{"compound": "LiGdAu2", "space_group": "P6_3/mmc", "method": "r2SCAN", "states at Fermi level with spin-orbit coupling [per eV per atom]": 0.50}